Compound	Space group	System	experimental value	Functional	Remark	Calculated lowest direct bandgap [eV]
Li₂SbVO₆	R3̄	-	-	DFT (LDA)	-	2.029
HfTi3O8	C222	-2% biaxial strain in the (001) plane	-	DFT-PBEsol	-	2.179
La₂Lu₂N₃F₃	Pm	-2% (001) biaxial strain	-	HSEsol	-	3.012
wurtzite AlSb	P63mc	-2.25% biaxial strain in the (10-10) plane	unstrained AlSb (zincblende, F-43m): smallest direct gap = 2.22 eV (298 K, electroreflectance)	GW (G₀W₀@PBE)	-	1.414
InGa₂N₃	P6₃mc	uniaxially strained by +3% along [112̄0], zero transverse strain	-	DFT-r2SCAN	-	0.788
HfTiS₄	Pc	-	-	DFT-PBEsol	-	0.624
YAl₂GaN₄	Cmmm	+4.5% (010) biaxial strain	-	PBE0	-	3.229
hexagonal GeSb4Te7	P-3m1	-2.4% biaxial strain in the (0001) plane, other dimensions held	-	rVV10	doubtful: the gap is so narrow that the bands may be crossed or inverted	0.132